## YRh2B2C [I4/mmm]
r2SCAN results
field gradient Vzz (Y): -0.22 ×10²¹ V/m²
field gradient's asymmetry (Y): 0.00
field gradient Vzz (Rh): 12.5 ×10²¹ V/m²
field gradient's asymmetry (Rh): 0.00
field gradient Vzz (B): -1.47 ×10²¹ V/m²
field gradient's asymmetry (B): 0.00

## copper chromium tantalum sulfide Cu2Cr3TaS8 [Pmma]
r2SCAN results
field gradient Vzz (Ta): 11.3 ×10²¹ V/m²
field gradient's asymmetry (Ta): 0.40
quadrupole coupling size (Ta): 862 MHz
highest NQR line (Ta): 182 MHz

## lanthanum iridium copper arsenide La2Ir3CuAs4 [P-4m2]
r2SCAN results
field gradient Vzz (La): 2.36 ×10²¹ V/m²
field gradient's asymmetry (La): 0.87
quadrupole coupling size (La): 11.7 MHz
highest NQR line (La): 2.31 MHz
field gradient Vzz (Cu): 0.72 ×10²¹ V/m²
field gradient's asymmetry (Cu): 0.00

## CaNi2CuGa4 intermetallic [R-3m]
r2SCAN results
field gradient Vzz (Ca): 0.38 ×10²¹ V/m²
field gradient's asymmetry (Ca): 0.00
quadrupole coupling size (Ca): 0.376 MHz
highest NQR line (Ca): 0.081 MHz
field gradient Vzz (Ni): 0.89 ×10²¹ V/m²
field gradient's asymmetry (Ni): 0.00